Computed values

| compound | symmetry | case | functional | result |
|---|---|---|---|---|
| SnGeS$_{2}$ | - | 2D sheet, constrained to the SnGeSe$_{2}$ lattice | DFT (PBE) | average nearest-neighbor distance ⟨d$_{NN}$⟩ 2.486 Å; geometric thickness (center to center of the outermost atoms) 2.633 Å; avg. 1NN shell distance (S site) 2.791 Å |
| SnGe$_{2}$N$_{4}$ | No. 160 | sheared by +1.2% between the [1-100] and [11-20] axes | DFT (PBEsol) | average nearest-neighbor distance ⟨d$_{NN}$⟩ 1.979 Å; minimum first-shell distance around N 1.917 Å; maximum distance from N to its first-shell neighbors 2.140 Å |
| GaAl2N3 | P3m1 | +3% shear strain between [11-20] and [1-100] | DFT (PBEsol) | average nearest-neighbor distance ⟨d$_{NN}$⟩ 1.897 Å; minimum first-shell distance around N 1.887 Å; maximum distance from N to its first-shell neighbors 1.955 Å |
| WNbC2 | R-3m | on the lattice of TaNbC2 | DFT (PBE) | average nearest-neighbor distance ⟨d$_{NN}$⟩ 2.221 Å; average W-site bond length (6 nearest neighbors) 2.217 Å |
| TiSSe | - | 2D sheet, constrained to the SnSSe lattice | DFT (PBEsol) | average nearest-neighbor distance ⟨d$_{NN}$⟩ 2.509 Å; geometric thickness (center to center of the outermost atoms) 2.690 Å; average Ti-site bond length (6 nearest neighbors) 2.538 Å |
| MnCo | P4/mmm | -3% biaxial strain in the (110) plane, other dimensions held | DFT (PBEsol) | average nearest-neighbor distance ⟨d$_{NN}$⟩ 2.360 Å; minimum first-shell distance around Co 2.360 Å; maximum distance from Co to its first-shell neighbors 2.396 Å |
| ScIn$_{2}$GaN$_{4}$ | No. 65 | ε$_{biax}$ = +2.4% in the (001) plane, all other strains zero | DFT (PBE) | average nearest-neighbor distance ⟨d$_{NN}$⟩ 2.250 Å; minimum first-shell distance around In 2.301 Å; maximum distance from In to its first-shell neighbors 2.346 Å |
| In$_{2}$Ga$_{2}$Se$_{3}$Te | No. 156 | ε$_{biax}$ = -4.5% in the (0001) plane, all other strains zero | PBE+D3(BJ) | average nearest-neighbor distance ⟨d$_{NN}$⟩ 2.557 Å; minimum first-shell distance around Ga 2.479 Å; maximum distance from Ga to its first-shell neighbors 2.593 Å |
| Cu$_{12}$Sn$_{2}$SiGe | No. 42 | ε$_{biax}$ = -3% in the (010) plane, all other strains zero | DFT (PBE) | average nearest-neighbor distance ⟨d$_{NN}$⟩ 2.539 Å; minimum first-shell distance around Ge 2.554 Å; maximum distance from Ge to its first-shell neighbors 2.779 Å |
| NiSnS3 | R3m | +2.25% shear strain between [1-100] and [11-20] | rev-vdW-DF2 | average nearest-neighbor distance ⟨d$_{NN}$⟩ 2.415 Å; minimum first-shell distance around S 2.316 Å; maximum distance from S to its first-shell neighbors 2.568 Å |
| WMoSb$_{2}$ | No. 187 | ε$_{biax}$ = +1.6% in the (10-10) plane, all other strains zero | DFT (PBE) | average nearest-neighbor distance ⟨d$_{NN}$⟩ 2.772 Å; minimum first-shell distance around Sb 2.772 Å; maximum distance from Sb to its first-shell neighbors 2.781 Å |
| MoVS$_{3}$Se | No. 156 | uniaxially strained by +1.5% along [1-100], zero transverse strain | PBE+D3(BJ) | average nearest-neighbor distance ⟨d$_{NN}$⟩ 2.395 Å; minimum first-shell distance around Se 2.484 Å; maximum distance from Se to its first-shell neighbors 2.493 Å |
| PbO | No. 31 | ε$_{biax}$ = +1.6% in the (010) plane, all other strains zero | rev-vdW-DF2 | average nearest-neighbor distance ⟨d$_{NN}$⟩ 2.248 Å; minimum first-shell distance around Pb 2.248 Å; maximum distance from Pb to its first-shell neighbors 2.389 Å |
| ZrSnTe$_{4}$ | - | 2D sheet | DFT (PBEsol) | average nearest-neighbor distance ⟨d$_{NN}$⟩ 2.888 Å; geometric thickness (center to center of the outermost atoms) 3.566 Å; unit-cell parameter a 3.901 Å; lattice parameter b 7.125 Å; average Te-site bond length (3 nearest neighbors) 2.917 Å |
| Fe$_{3}$Pt$_{2}$Ni$_{3}$ | No. 47 | sheared by +3% between the [100] and [010] axes | DFT (PBE) | average nearest-neighbor distance ⟨d$_{NN}$⟩ 2.577 Å; minimum first-shell distance around Fe 2.577 Å; maximum distance from Fe to its first-shell neighbors 2.656 Å |
| GeIn$_{2}$STe$_{3}$ | - | 2D sheet | DFT (LDA) | average nearest-neighbor distance ⟨d$_{NN}$⟩ 2.761 Å; geometric thickness (center to center of the outermost atoms) 9.960 Å; unit-cell parameter a 4.019 Å; average In-site bond length (6 nearest neighbors) 2.870 Å |
| GeSiN$_{2}$O | No. 4 | ε$_{biax}$ = +2.25% in the (100) plane, all other strains zero | DFT (PBE) | average nearest-neighbor distance ⟨d$_{NN}$⟩ 1.719 Å; minimum first-shell distance around Si 1.645 Å; maximum distance from Si to its first-shell neighbors 1.761 Å |
| cinnabar-type HgSe | P3221 | +2.25% biaxial strain in the (0001) plane, other dimensions held | PBE+D3(BJ) | average nearest-neighbor distance ⟨d$_{NN}$⟩ 2.544 Å; minimum first-shell distance around Hg 2.544 Å; maximum distance from Hg to its first-shell neighbors 2.544 Å |
| Ta$_{8}$C$_{5}$ | No. 166 | uniaxially strained by +3% along [0001], zero transverse strain | DFT (PBE) | average nearest-neighbor distance ⟨d$_{NN}$⟩ 2.207 Å; minimum first-shell distance around C 2.203 Å; maximum distance from C to its first-shell neighbors 2.232 Å |
| Sc$_{3}$AlO$_{6}$ | No. 8 | uniaxially strained by +1.6% along [010], zero transverse strain | DFT (PBE) | average nearest-neighbor distance ⟨d$_{NN}$⟩ 1.981 Å; minimum first-shell distance around O 1.848 Å; maximum distance from O to its first-shell neighbors 2.382 Å |
| ZnCdSn$_{2}$O$_{6}$ | No. 146 | uniaxially strained by +3.6% along [0001], zero transverse strain | DFT (PBE) | average nearest-neighbor distance ⟨d$_{NN}$⟩ 2.077 Å; minimum first-shell distance around Zn 2.044 Å; maximum distance from Zn to its first-shell neighbors 2.044 Å |
| Sn$_{3}$Si$_{7}$ | No. 160 | uniaxially strained by +3% along [11-20], zero transverse strain | DFT (PBEsol) | average nearest-neighbor distance ⟨d$_{NN}$⟩ 2.426 Å; minimum first-shell distance around Sn 2.553 Å; maximum distance from Sn to its first-shell neighbors 2.829 Å |
| Ba$_{2}$SnTiO$_{6}$ | No. 25 | constrained to the Pb$_{2}$SnTiO$_{6}$ lattice | DFT (PBE) | average nearest-neighbor distance ⟨d$_{NN}$⟩ 2.085 Å; average Ba-site bond length (8 nearest neighbors) 2.781 Å |
| PtPdSi$_{2}$ | No. 31 | ε$_{biax}$ = -3% in the (001) plane, all other strains zero | DFT (PBE) | average nearest-neighbor distance ⟨d$_{NN}$⟩ 2.415 Å; minimum first-shell distance around Si 2.409 Å; maximum distance from Si to its first-shell neighbors 2.735 Å |